Calculated properties

## amorphous Al2O3 with 7.2×10¹⁴ OH/cm², reaction O-H* + MoF6 → O-MoF5* + HF at a full inhibitor layer of (dimethylamino)trimethylsilane (bound by SiMe3(NMe2) + H* → SiC3H9* + C2H7N; 2.7 per nm²), less one molecule per cell,, 1.11 nm² cell
HSE06-D3(BJ)//r2SCAN+rVV10 results
remark: not checked against measurements; one patch of a glass that a learned potential made; the slab has a lower form
inhibitor-induced shift in transition-state energy (inhibited minus uninhibited surface, each at its best site): 0.39 eV